Computed values

Crystal, Space group, System, Theory, Remark, Result
zircon-type tantalum borate, -, conduction-band electrons, HSE06 + SOC, -, Seebeck coefficient at 900 K and a carrier concentration of 1e+18 cm⁻³ -867 μV/K; Seebeck coefficient at 900 K and a carrier concentration of 1e+19 cm⁻³ -669 μV/K; Seebeck coefficient at 900 K and a carrier concentration of 1e+20 cm⁻³ -470 μV/K; Seebeck coefficient at 900 K and a carrier concentration of 1e+21 cm⁻³ -270 μV/K
BaSn2O3, C2/c, electrons, r2SCAN + SOC, -, Seebeck coefficient at 900 K and a carrier concentration of 1e+18 cm⁻³ -671 μV/K; Seebeck coefficient at 900 K and a carrier concentration of 1e+19 cm⁻³ -476 μV/K; Seebeck coefficient at 900 K and a carrier concentration of 1e+20 cm⁻³ -278 μV/K; Seebeck coefficient at 900 K and a carrier concentration of 1e+21 cm⁻³ -87 μV/K
Ba2CaGa2P4, C2/m, holes, HSE06 + SOC, -, Seebeck coefficient at 900 K and a carrier concentration of 1e+18 cm⁻³ 110 μV/K; Seebeck coefficient at 900 K and a carrier concentration of 1e+19 cm⁻³ 508 μV/K; Seebeck coefficient at 900 K and a carrier concentration of 1e+20 cm⁻³ 331 μV/K; Seebeck coefficient at 900 K and a carrier concentration of 1e+21 cm⁻³ 138 μV/K
MgSnO3, I4/mcm, holes, HSE06 + SOC, -, Seebeck coefficient at 900 K and a carrier concentration of 1e+18 cm⁻³ 877 μV/K; Seebeck coefficient at 900 K and a carrier concentration of 1e+19 cm⁻³ 678 μV/K; Seebeck coefficient at 900 K and a carrier concentration of 1e+20 cm⁻³ 480 μV/K; Seebeck coefficient at 900 K and a carrier concentration of 1e+21 cm⁻³ 280 μV/K
trigonal GaSnSbO₆, P-31c, free holes, r2SCAN + SOC, "The holes are so heavy that they may hop rather than move in bands, which the calculation assumes", Seebeck coefficient at 900 K and a carrier concentration of 1e+18 cm⁻³ 940 μV/K; Seebeck coefficient at 900 K and a carrier concentration of 1e+19 cm⁻³ 742 μV/K; Seebeck coefficient at 900 K and a carrier concentration of 1e+20 cm⁻³ 543 μV/K; Seebeck coefficient at 900 K and a carrier concentration of 1e+21 cm⁻³ 344 μV/K
trigonal hafnium molybdate, P-3m1, free holes, r2SCAN + SOC, -, Seebeck coefficient at 900 K and a carrier concentration of 1e+18 cm⁻³ 894 μV/K; Seebeck coefficient at 900 K and a carrier concentration of 1e+19 cm⁻³ 696 μV/K; Seebeck coefficient at 900 K and a carrier concentration of 1e+20 cm⁻³ 498 μV/K; Seebeck coefficient at 900 K and a carrier concentration of 1e+21 cm⁻³ 300 μV/K
orthorhombic beryllium silicon nitride, -, free holes, HSE06 + SOC, -, Seebeck coefficient at 900 K and a carrier concentration of 1e+18 cm⁻³ 798 μV/K; Seebeck coefficient at 900 K and a carrier concentration of 1e+19 cm⁻³ 600 μV/K; Seebeck coefficient at 900 K and a carrier concentration of 1e+20 cm⁻³ 402 μV/K; Seebeck coefficient at 900 K and a carrier concentration of 1e+21 cm⁻³ 212 μV/K
Ca2NF, Fd-3m, electrons, r2SCAN + SOC, -, Seebeck coefficient at 900 K and a carrier concentration of 1e+18 cm⁻³ -554 μV/K; Seebeck coefficient at 900 K and a carrier concentration of 1e+19 cm⁻³ -357 μV/K; Seebeck coefficient at 900 K and a carrier concentration of 1e+20 cm⁻³ -176 μV/K; Seebeck coefficient at 900 K and a carrier concentration of 1e+21 cm⁻³ -93 μV/K
monoclinic Cu₂HgSiTe₃S, Cm, conduction-band electrons, HSE06 + SOC, -, Seebeck coefficient at 900 K and a carrier concentration of 1e+18 cm⁻³ -415 μV/K; Seebeck coefficient at 900 K and a carrier concentration of 1e+19 cm⁻³ -281 μV/K; Seebeck coefficient at 900 K and a carrier concentration of 1e+20 cm⁻³ -132 μV/K
rhombohedral NaHoS₂, R-3m, free holes, r2SCAN + SOC, -, Seebeck coefficient at 900 K and a carrier concentration of 1e+18 cm⁻³ 758 μV/K; Seebeck coefficient at 900 K and a carrier concentration of 1e+19 cm⁻³ 560 μV/K; Seebeck coefficient at 900 K and a carrier concentration of 1e+20 cm⁻³ 365 μV/K; Seebeck coefficient at 900 K and a carrier concentration of 1e+21 cm⁻³ 186 μV/K
trigonal RbGeIO₆, P312, free holes, r2SCAN + SOC, "The holes are so heavy that they may hop rather than move in bands, which the calculation assumes", Seebeck coefficient at 900 K and a carrier concentration of 1e+18 cm⁻³ 918 μV/K; Seebeck coefficient at 900 K and a carrier concentration of 1e+19 cm⁻³ 720 μV/K; Seebeck coefficient at 900 K and a carrier concentration of 1e+20 cm⁻³ 522 μV/K; Seebeck coefficient at 900 K and a carrier concentration of 1e+21 cm⁻³ 323 μV/K
Ag2GeP2, I-42d, holes, HSE06 + SOC, -, Seebeck coefficient at 900 K and a carrier concentration of 1e+18 cm⁻³ 5 μV/K; Seebeck coefficient at 900 K and a carrier concentration of 1e+19 cm⁻³ 142 μV/K; Seebeck coefficient at 900 K and a carrier concentration of 1e+20 cm⁻³ 103 μV/K
half-Heusler TaRhSn, -, free holes, r2SCAN + SOC, "The undoped crystal's own electrons and holes change the coefficient by 10 μV/K or more up to 10¹⁸ per cm³ at 900 K, and the second set's often at heavier doping and lower temperature too. Those values hang on the gap, and on giving electrons and holes the same relaxation time. HSE06 gives these bands a gap of 1.45 eV", Seebeck coefficient at 900 K and a carrier concentration of 1e+18 cm⁻³ 621 μV/K; Seebeck coefficient at 900 K and a carrier concentration of 1e+19 cm⁻³ 668 μV/K; Seebeck coefficient at 900 K and a carrier concentration of 1e+20 cm⁻³ 474 μV/K; Seebeck coefficient at 900 K and a carrier concentration of 1e+21 cm⁻³ 282 μV/K
tetragonal aluminum sulfide, I4₁/amd, conduction-band electrons, r2SCAN + SOC, -, Seebeck coefficient at 900 K and a carrier concentration of 1e+18 cm⁻³ -596 μV/K; Seebeck coefficient at 900 K and a carrier concentration of 1e+19 cm⁻³ -400 μV/K; Seebeck coefficient at 900 K and a carrier concentration of 1e+20 cm⁻³ -216 μV/K; Seebeck coefficient at 900 K and a carrier concentration of 1e+21 cm⁻³ -74 μV/K
tetragonal Si₃C, P-4m2, free holes, r2SCAN + SOC, "The undoped crystal's own electrons and holes change the coefficient by 10 μV/K or more up to 10²⁰ per cm³ at 300 K, up to 10²¹ at 600 K and up to 10²¹ at 900 K, and the second set's often at heavier doping and lower temperature too. Those values hang on the overlap, and on giving electrons and holes the same relaxation time. r2SCAN can close a real gap. HSE06 gives these bands no gap", Seebeck coefficient at 900 K and a carrier concentration of 1e+18 cm⁻³ 50 μV/K; Seebeck coefficient at 900 K and a carrier concentration of 1e+19 cm⁻³ 51 μV/K; Seebeck coefficient at 900 K and a carrier concentration of 1e+20 cm⁻³ 62 μV/K; Seebeck coefficient at 900 K and a carrier concentration of 1e+21 cm⁻³ 104 μV/K
PtSe2, R-3m, electrons, HSE06 + SOC, -, Seebeck coefficient at 900 K and a carrier concentration of 1e+18 cm⁻³ -189 μV/K; Seebeck coefficient at 900 K and a carrier concentration of 1e+19 cm⁻³ -296 μV/K; Seebeck coefficient at 900 K and a carrier concentration of 1e+20 cm⁻³ -320 μV/K; Seebeck coefficient at 900 K and a carrier concentration of 1e+21 cm⁻³ -148 μV/K
SrH2, P63/mmc, holes, r2SCAN + SOC, -, Seebeck coefficient at 900 K and a carrier concentration of 1e+18 cm⁻³ 554 μV/K; Seebeck coefficient at 900 K and a carrier concentration of 1e+19 cm⁻³ 356 μV/K; Seebeck coefficient at 900 K and a carrier concentration of 1e+20 cm⁻³ 168 μV/K
rhombohedral MgHgO₂, R-3m, free holes, HSE06 + SOC, -, Seebeck coefficient at 900 K and a carrier concentration of 1e+18 cm⁻³ 828 μV/K; Seebeck coefficient at 900 K and a carrier concentration of 1e+19 cm⁻³ 630 μV/K; Seebeck coefficient at 900 K and a carrier concentration of 1e+20 cm⁻³ 432 μV/K; Seebeck coefficient at 900 K and a carrier concentration of 1e+21 cm⁻³ 243 μV/K
rhombohedral Zn₂TeSe, R3m, free holes, r2SCAN + SOC, "The undoped crystal's own electrons and holes change the coefficient by 10 μV/K or more up to 10¹⁸ per cm³ at 900 K, and the second set's often at heavier doping and lower temperature too. Those values hang on the gap, and on giving electrons and holes the same relaxation time. r2SCAN usually makes a gap too narrow. HSE06 gives these bands a gap of 1.26 eV", Seebeck coefficient at 900 K and a carrier concentration of 1e+18 cm⁻³ 518 μV/K; Seebeck coefficient at 900 K and a carrier concentration of 1e+19 cm⁻³ 365 μV/K; Seebeck coefficient at 900 K and a carrier concentration of 1e+20 cm⁻³ 190 μV/K; Seebeck coefficient at 900 K and a carrier concentration of 1e+21 cm⁻³ 75 μV/K
rhombohedral Sb₂TeS₂, R-3m, conduction-band electrons, r2SCAN + SOC, "The undoped crystal's own electrons and holes change the coefficient by 10 μV/K or more up to 10¹⁹ per cm³ at 900 K, and the second set's often at heavier doping and lower temperature too. Those values hang on the gap, and on giving electrons and holes the same relaxation time. r2SCAN usually makes a gap too narrow. HSE06 gives these bands a gap of 1.08 eV", Seebeck coefficient at 900 K and a carrier concentration of 1e+18 cm⁻³ -279 μV/K; Seebeck coefficient at 900 K and a carrier concentration of 1e+19 cm⁻³ -441 μV/K; Seebeck coefficient at 900 K and a carrier concentration of 1e+20 cm⁻³ -274 μV/K; Seebeck coefficient at 900 K and a carrier concentration of 1e+21 cm⁻³ -130 μV/K
monoclinic Ca₂W₃O₈, Cm, conduction-band electrons, HSE06 + SOC, -, Seebeck coefficient at 900 K and a carrier concentration of 1e+18 cm⁻³ -812 μV/K; Seebeck coefficient at 900 K and a carrier concentration of 1e+19 cm⁻³ -614 μV/K; Seebeck coefficient at 900 K and a carrier concentration of 1e+20 cm⁻³ -415 μV/K; Seebeck coefficient at 900 K and a carrier concentration of 1e+21 cm⁻³ -212 μV/K
rhombohedral PZT 50/50, R3m, free holes, HSE06 + SOC, -, Seebeck coefficient at 900 K and a carrier concentration of 1e+18 cm⁻³ 695 μV/K; Seebeck coefficient at 900 K and a carrier concentration of 1e+19 cm⁻³ 497 μV/K; Seebeck coefficient at 900 K and a carrier concentration of 1e+20 cm⁻³ 301 μV/K; Seebeck coefficient at 900 K and a carrier concentration of 1e+21 cm⁻³ 122 μV/K
double perovskite Sr₂CaUO₆, -, conduction-band electrons, HSE06 + SOC, "The electrons are so heavy that they may hop rather than move in bands, which the calculation assumes", Seebeck coefficient at 900 K and a carrier concentration of 1e+18 cm⁻³ -812 μV/K; Seebeck coefficient at 900 K and a carrier concentration of 1e+19 cm⁻³ -614 μV/K; Seebeck coefficient at 900 K and a carrier concentration of 1e+20 cm⁻³ -416 μV/K; Seebeck coefficient at 900 K and a carrier concentration of 1e+21 cm⁻³ -211 μV/K
tetragonal barium titanate, -, free holes, HSE06 + SOC, -, Seebeck coefficient at 900 K and a carrier concentration of 1e+18 cm⁻³ 758 μV/K; Seebeck coefficient at 900 K and a carrier concentration of 1e+19 cm⁻³ 559 μV/K; Seebeck coefficient at 900 K and a carrier concentration of 1e+20 cm⁻³ 362 μV/K; Seebeck coefficient at 900 K and a carrier concentration of 1e+21 cm⁻³ 173 μV/K